DFT results

Q: What does r2SCAN give for Sr3Hg2 (P4/mbm)?
A: The shear modulus μ is 9 GPa and the modulus of elasticity is 24 GPa.

Q: What does r2SCAN give for Rb2InGe4As7(100) (Cm, #8)?
A: The surface energy γ is 0.24 J/m².

Task: estimate the r2SCAN+rVV10 result for Ge2SeS (P21/m, #11).
Answer: LTC in the direction of easiest heat flow at 300 K from the phonon Boltzmann equation at the r2SCAN level 8.37 W m⁻¹ K⁻¹

Q: What does r2SCAN give for Zr6N (P-31m, #162)?
A: The density is 6.43 g/cm3, the decomposition energy ΔEd (compound minus competing phases) is 18 meV per atom, the cohesive energy Ec is 6.14 eV per atom and the DOS at the Fermi level is 0.84 per eV per atom.